Calculated properties

## KIrS2 (space group P-3m1)
PET-MAD-S 1.6 (machine-learned potential) results
elastic constant C44: 27.45 GPa
Poisson's ratio (Hill average): 0.285
longitudinal speed of sound in a polycrystal: 4.359 km/s
transverse speed of sound in a polycrystal: 2.388 km/s
elastic Debye temperature: 290.6 K

## Ca3Al2Si2 (space group C2/m), Zn substituting for Al, 1 in 10
HSE06 results
density of states within about 0.4 eV of the Fermi level: 0.226 states/eV per atom

## Pd3AuP8 (space group R-3), neutral Pd vacancy, 24-atom cell
r2SCAN results
mean outward shift of the defect site's first shell of neighbours: -0.084 Å
largest shift of a host atom: 0.137 Å

## NpSe3 (space group No. 11), sheet, 2 layers
HSE06+D3(BJ) results
ionization energy: 5.8 eV

## Co6NiPd (space group Pmm2)
optPBE-vdW results
remark: doubtful: it includes the strain energy of another functional's geometry
energy of mixing from Co3Ni and Co3Pd in the P-6m2 structure: 0.491 meV/atom

## BaSrMn2O5 (space group No. 123)
r2SCAN+rVV10 results
remark: not the ground state
density of states within about 0.4 eV of the Fermi level: 0.179 states/eV per atom
spin polarisation near the Fermi level: 97.82 %
largest spin moment on one atom: 3.449 μB

## Si2Te (space group No. 63), sheet, 1 layer
r2SCAN+rVV10 results
mean distance to the nearest neighbour: 2.415 Å
height between the outermost atoms: 7.250 Å
lattice constant a: 3.819 Å
lattice constant b: 3.977 Å

## alpha-Ge3N4, point defect Ta_Ge (site 2 of 2), 1 in 12
PBEsol results
substitution energy: -0.1 eV

## Ta3WMo (space group No. 12), (100) surface plane, 13.1 Å film
r2SCAN results
surface energy: 3.2 J/m2

## CdZn3STe3 (space group No. 6), neutral point defect V_Zn (site 3 of 3), 32-atom cell
r2SCAN results
theoretical widest gap near the Fermi level: 1.440 eV
theoretical gap between filled and empty levels: 0.000 eV

## Pt2Cu (space group No. 62), (001) surface plane, 4.1 Å film
r2SCAN results
density of states within about 0.2 eV of the Fermi level: 1.240 states/eV per atom

## Ba2ThAg2Se5 (space group No. 12)
PBEsol results
transverse speed of sound in a polycrystal: 1.700 km/s
elastic Debye temperature: 187.1 K

## USb2O6 (space group No. 12), sheet, 2 layers
rVV10 results
electron affinity: 4.5 eV

## Hf4MoGe3 (space group No. 140), (101) surface plane, 7.0 Å film
HSE06 results
remark: doubtful: it includes the strain energy of another functional's geometry
surface energy: 2.0 J/m2

## Sc4PtCu2Ga (space group R-3m), W substituting for Sc (14-fold site), 1 in 16
r2SCAN+SOC results
remark: doubtful: it includes the strain energy of another functional's geometry
substitution energy: 2.9 eV

## ZnAl5S8 (space group F-43m), Se substituting for S (next to 3 Al and 1 Zn), 1 in 32
r2SCAN results
lattice constant a: 10.04 Å
mean distance from the doped site to its 4 nearest neighbours: 2.472 Å
change in volume per atom: 0.550 %

## VNi12Sb3 (space group No. 123)
PBEsol results
bulk modulus: 202 GPa

## La2FeGe4 (space group No. 38), neutral point defect V_Ge (site 1 of 4), 35-atom cell
PBEsol results
density of states within about 0.4 eV of the Fermi level: 0.712 states/eV per atom
spin polarisation near the Fermi level: -17.55 %
net spin moment of the cell: 7.532 μB
largest spin moment on one atom: 1.544 μB

## Zn2SiO4 (space group I-42d), As substituting for Si, 1 in 6
r2SCAN+D4+SOC results
substitution energy: 6.7 eV

## TaCo2NiSi5 (space group P3m1)
PET-OMat-S (machine-learned potential) results
elastic constant C44: 71.32 GPa
Poisson's ratio (Hill average): 0.301
longitudinal speed of sound in a polycrystal: 6.188 km/s
transverse speed of sound in a polycrystal: 3.303 km/s
elastic Debye temperature: 459.2 K

## SrYSe2F (space group P4/nmm), (100) surface, 4.1 Å film
HSE06 results
theoretical band gap: 2.4 eV

## NaMn3O6 (space group No. 12), (100) surface plane, 9.4 Å film
SCAN+rVV10 results
remark: doubtful
work function: 5.6 eV

## V6PtAl (space group Pm-3), neutral C interstitial, 32-atom cell
r2SCAN results
largest shift of a host atom: 0.385 Å

## Fe2CoNi3 (space group No. 164), (10-10) surface plane, 8.5 Å film
HSE06 results
remark: doubtful: the cells may be in different spin or electronic states, so their differences needn't come from the stated change
net moment: 1.8 μB/atom

## HfCuSn (space group P31m), Li substituting for Cu, 1 in 9
r2SCAN results
density of states within about 0.4 eV of the Fermi level: 0.406 states/eV per atom

## RhNi3Al4 (space group No. 123), (110) surface plane, 8.2 Å film
PBEsol results
surface energy: 1.9 J/m2

## Sr2Rh3Sb4 (space group No. 69)
PBEsol results
remark: without LO-TO splitting
top optical phonon: 229 cm-1

## RbTlCdSe2 (space group No. 12), (010) surface plane, 4.4 Å film
HSE06 results
electron affinity: 1.6 eV

## FeCo8Ni3 (space group No. 162), (10-10) surface plane, 3.7 Å film
HSE06 results
remark: doubtful: it includes the strain energy of another functional's geometry
surface energy: 1.9 J/m2

## Fe2Si (space group No. 123), (110) surface plane, 7.8 Å film
r2SCAN results
remark: doubtful
density of states within about 0.2 eV of the Fermi level: 0.507 states/eV per atom
spin polarisation near the Fermi level: -71.42 %
largest spin moment on one atom: 2.882 μB

## Mg2Y3Au2AgIn (space group No. 38), (110) surface plane, 5.8 Å film
PBEsol results
work function: 3.4 eV

## Fr2MgH4 (space group No. 139), neutral point defect V_H (5-fold site), 63-atom cell
r2SCAN results
net spin moment of the cell: 1 μB
largest spin moment on one atom: 0.026 μB